Calculated properties

crystal & symmetry & system & functional & remark & result & measured \\
\hline
Ca2Rh3Zn & R-3m & +2% uniaxial strain along [0001] & PBEsol+SOC & - & electronic density of states near the Fermi level (within about 0.2 eV) 0.885 states/eV per atom & - \\
Pd$_3$Au$_2$AgIn$_2$ & No. 160 & - & DFT-HSE06 & - & electronic density of states near the Fermi level (within about 0.2 eV) 0.298 states/eV per atom & - \\
CoNi5Si3 & Amm2 & - & r²SCAN+rVV10 & - & electronic density of states near the Fermi level (within about 0.2 eV) 0.420 states/eV per atom & - \\
Ag$_7$In & No. 47 & with the lattice vectors of Ag$_7$Al & HSE12s & - & electronic density of states near the Fermi level (within about 0.2 eV) 0.226 states/eV per atom & - \\
Fe$_2$Ga & No. 164 & - & DFT-HSE06 & - & electronic density of states near the Fermi level (within about 0.2 eV) 0.265 states/eV per atom; spin polarisation of the electronic states near the Fermi level -10.39 %; largest atomic spin magnetic moment 2.899 Bohr magnetons & - \\
Mg$_2$PtPd$_3$ & No. 65 & (001) plane strained biaxially by +0.75% & HSE12s & - & electronic density of states near the Fermi level (within about 0.2 eV) 0.271 states/eV per atom; E$_{strain}$ 0.222 meV atom⁻¹; direction-averaged in-plane stress σ$_{ip}$ (positive for tension) 0.427 GPa & - \\
Nb8Au & I4/mmm & -1% biaxial strain in the (001) plane & DFT-r2SCAN & - & electronic density of states near the Fermi level (within about 0.2 eV) 0.857 states/eV per atom; E$_{strain}$ 2.987 meV atom⁻¹; direction-averaged in-plane stress σ$_{ip}$ (positive for tension) -2.663 GPa & - \\
PdAlCl$_6$ & No. 2 & with the lattice vectors of PdGaCl$_6$ & DFT-PBEsol & doubtful: the average over energy may be far from the value at the Fermi level itself, and can even change the other way & electronic density of states near the Fermi level (within about 0.2 eV) 0.648 states/eV per atom & - \\
Rh$_3$Co & No. 221 & +0.75% axial strain in the [110] direction & DFT-PBEsol & - & electronic density of states near the Fermi level (within about 0.2 eV) 1.519 states/eV per atom; ⟨v$_F$⟩ 3.347 10⁵ m/s; spin polarisation of the electronic states near the Fermi level 1.33 %; largest atomic spin magnetic moment 1.793 Bohr magnetons; magnetocrystalline anisotropy energy (positive for an easy axis) 0.000 meV atom⁻¹; MAE per unit volume (positive for easy-axis anisotropy) 0.001 MJ/m³ & - \\
Mg$_2$ScAl & No. 139 & - & DFT-PBEsol & - & electronic density of states near the Fermi level (within about 0.2 eV) 0.601 states/eV per atom & - \\
Mo$_2$N (dimolybdenum nitride) & No. 136 & - & WC & - & electronic density of states near the Fermi level (within about 0.2 eV) 0.722 states/eV per atom & - \\
AgCu$_4$NiSn$_2$ & No. 6 & (010) plane strained biaxially by -1% & DFT-r2SCAN & - & electronic density of states near the Fermi level (within about 0.2 eV) 0.359 states/eV per atom; E$_{strain}$ 1.854 meV atom⁻¹; direction-averaged in-plane stress σ$_{ip}$ (positive for tension) -1.706 GPa & - \\
CdPd2Ag & Fm-3m & - & OFR2 & - & electronic density of states near the Fermi level (within about 0.2 eV) 0.250 states/eV per atom; ⟨v$_F$⟩ 8.324 10⁵ m/s & - \\
MoW$_2$C & No. 63 & - & DFT-PBEsol & - & electronic density of states near the Fermi level (within about 0.2 eV) 0.555 states/eV per atom & - \\
AgInSe$_2$ (AISe) & No. 166 & - & DFT-r2SCAN & - & electronic density of states near the Fermi level (within about 0.2 eV) 0.223 states/eV per atom; ⟨v$_F$⟩ 3.520 10⁵ m/s & - \\
Hf$_5$Zn$_3$ & No. 123 & (001) plane strained biaxially by -1% & DFT-PBEsol & - & electronic density of states near the Fermi level (within about 0.2 eV) 0.639 states/eV per atom; direction-averaged in-plane stress σ$_{ip}$ (positive for tension) -0.739 GPa & - \\
ordered AuCd$_{0.5}$Zn$_{0.5}$ & No. 123 & starting from the P4/mmm structure & MS1 & - & electronic density of states near the Fermi level (within about 0.2 eV) 0.226 states/eV per atom; ⟨v$_F$⟩ 13.11 10⁵ m/s & - \\
BaSiBi$_2$ & No. 63 & - & v2-sregTM & doubtful & electronic density of states near the Fermi level (within about 0.2 eV) 0.404 states/eV per atom & - \\
La$_2$Pt$_4$Al$_3$Si & No. 115 & - & LAK & - & electronic density of states near the Fermi level (within about 0.2 eV) 0.516 states/eV per atom & - \\
Mn$_4$FeIr$_3$ & No. 139 & - & DFT-PBEsol & - & electronic density of states near the Fermi level (within about 0.2 eV) 0.777 states/eV per atom; spin polarisation of the electronic states near the Fermi level 75.61 %; Hill shear modulus 99.46 GPa; VRH Young's modulus 263.4 GPa; C$_{11}$ 426.9 GPa; C$_{12}$ 96.02 GPa & - \\
Ta$_8$Ru & No. 139 & (100) plane strained biaxially by +3% & DFT-r2SCAN & - & electronic density of states near the Fermi level (within about 0.2 eV) 0.935 states/eV per atom; E$_{strain}$ 27.04 meV atom⁻¹; direction-averaged in-plane stress σ$_{ip}$ (positive for tension) 8.063 GPa & - \\
1T-TiSe2 & P-3m1 & +0.75% uniaxial strain along [11-20] & rev-vdW-DF2 & - & electronic density of states near the Fermi level (within about 0.2 eV) 0.334 states/eV per atom; ⟨v$_F$⟩ 3.691 10⁵ m/s; E$_{strain}$ 0.289 meV atom⁻¹; uniaxial stress (tension positive) 0.753 GPa & - \\
Ti$_6$NiBi$_2$ & No. 189 & - & LDA (VWN) & - & electronic density of states near the Fermi level (within about 0.2 eV) 0.943 states/eV per atom & - \\
ZrV$_2$CrC$_4$ & No. 160 & - & EV93 & - & electronic density of states near the Fermi level (within about 0.2 eV) 0.484 states/eV per atom; spin polarisation of the electronic states near the Fermi level 11.09 %; largest atomic spin magnetic moment 1.660 Bohr magnetons & - \\
Hf2W2N3 & Imm2 & -3% biaxial strain in the (010) plane & DFT-PBEsol & - & electronic density of states near the Fermi level (within about 0.2 eV) 0.425 states/eV per atom; E$_{strain}$ 54.13 meV atom⁻¹; direction-averaged in-plane stress σ$_{ip}$ (positive for tension) -26.50 GPa & - \\
Al$_2$B$_3$N$_3$P$_2$ & No. 160 & - & r²SCAN+rVV10 & - & electronic density of states near the Fermi level (within about 0.2 eV) 0.120 states/eV per atom & - \\
ordered LaAs$_{0.8}$P$_{0.2}$ & No. 139 & - & SCAN+rVV10 & - & electronic density of states near the Fermi level (within about 0.2 eV) 0.043 states/eV per atom & - \\
MnZn & No. 123 & - & optB88-vdW & - & electronic density of states near the Fermi level (within about 0.2 eV) 0.716 states/eV per atom; ⟨v$_F$⟩ 4.028 10⁵ m/s; spin polarisation of the electronic states near the Fermi level -42.53 %; largest atomic spin magnetic moment 2.864 Bohr magnetons & Mn0.50Zn0.50 (alloy, β1, CsCl type, Pm-3m): ordered moment 3.4 μB (for Mn, canted, total Mn moment, neutron diffraction) \\
WRh$_2$Co & No. 63 & - & DFT-r2SCAN & - & electronic density of states near the Fermi level (within about 0.2 eV) 0.841 states/eV per atom & - \\
Ti$_2$Pt$_6$B & No. 225 & with the lattice vectors of Ti$_2$Co$_6$B & TM & - & electronic density of states near the Fermi level (within about 0.2 eV) 0.980 states/eV per atom & - \\
SeO2Br2 & P4/mmm & on the lattice of TeO2Br2 & DFT-r2SCAN & - & electronic density of states near the Fermi level (within about 0.2 eV) 0.690 states/eV per atom & - \\
Ga$_3$AlN$_3$Sb & No. 6 & - & DFT-HSE06 & - & electronic density of states near the Fermi level (within about 0.2 eV) 0.106 states/eV per atom & - \\